Task: estimate the DFT (PBEsol) result for a two-dimensional crystal of PbSe (in-plane ε<sub>xx</sub> = ε<sub>yy</sub> = -1.2%).
Answer: CBM effective mass 0.11 m0

Task: estimate the r2SCAN+D3(BJ) result for ordered Ga<sub>0.75</sub>Al<sub>0.25</sub>P<sub>0.5</sub>Sb<sub>0.5</sub> in Pmm2 (remark: doubtful).
Answer: CBM effective mass 0.17 m0

Task: estimate the DFT (PBEsol) result for InBN<sub>2</sub> in P3m1.
Answer: CBM effective mass 0.18 m0

Task: estimate the PBE+D3(BJ) result for ordered InSe<sub>0.875</sub>S<sub>0.125</sub> in P3m1 (sheared by +1.5% between the [11-20] and [0001] axes).
Answer: CBM effective mass 0.07 m0

Q: What does optB88-vdW give for LuPbAsI<sub>2</sub> in P-6m2?
A: The CBM effective mass is 1.24 m0.

Task: estimate the GLLB-SC result for a two-dimensional crystal of GeSSe.
Answer: CBM effective mass 0.28 m0

Q: What does DFT-LDA give for ordered W<sub>0.5</sub>Mo<sub>0.5</sub>S<sub>2</sub> in R3m (+2.4% biaxial strain parallel to (0001))?
A: The CBM effective mass is 0.61 m0.

Task: estimate the DFT (PBE) result for Rb<sub>4</sub>SeS<sub>4</sub> in P-43m.
Answer: CBM effective mass 1.84 m0